1. AlNi4O8 (P-1): r²SCAN+U density 5.01 g/cm³